Computed values

Calculations on the process HF + Si(OH)3(SiH2F) → SiH3F + SiF(OH)3 in the aqueous phase (in pure water, 1 M undissociated molecules, continuum solvation only) with ωB97M-V/SMD//B3LYP-D4 (remark: checked against only a few measurements; the continuum hydrates HF too weakly) yield a Gibbs energy of reaction at 25 °C of -171.8 kJ/mol and an electronic energy of reaction of -164.0 kJ/mol.
Calculations on a substitutional Ca dopant in diamond (carbon) (net charge -2 e) with r²SCAN + T-matrix (remark: not checked against measurements) yield a lowest resonant phonon-scattering frequency (sharp or broad, from the scattering phase shifts) of 4.2 THz.
Calculations on a Zn atom (neighbours O at 1.93, 2.07 and 2.17 Å; H at 1.59 Å; nearest metal Ga at 2.72 Å; 1.59 Å from the defect) at an O vacancy with one H 2.3 Å away (charge 0; as H on metal; the missing O was bonded to 1 Ga and 2 Zn; the metals nearest to the vacant site are Ga at 1.7 Å, Zn at 1.8 Å, Zn at 2.2 Å, Zn at 2.6 Å and Ga at 3.2 Å) in amorphous In-Ga-Zn oxide (In:Ga:Zn = 1:3:6) with HSE06 on r²SCAN geometries (remark: a learned potential made the glass; this form is never the stable one in HSE06) yield a net s spin on the atom (in its PAW sphere) of -0.004 electrons, a net p spin on the atom (in its PAW sphere) of 0.020 electrons and a net d spin on the atom (in its PAW sphere) of 0.026 electrons.
With r²SCAN, we obtain for an In atom (bonded to 5 O; 3.60 Å from the defect) at an O vacancy (charge +2; the missing O was bonded to 2 In and 1 Zn; nearest metals Zn at 2.3 Å, In at 2.3 Å, In at 2.5 Å, Zn at 3.0 Å and Zn at 3.1 Å) in a-InZnO (In:Zn = 5:1) (remark: such values missed their lab check, which had only other elements; a learned potential made the glass; the sign means little, as η is near 1) a quadrupole coupling C_Q of ¹¹⁵In of 207 MHz and a field-gradient asymmetry η of 0.98.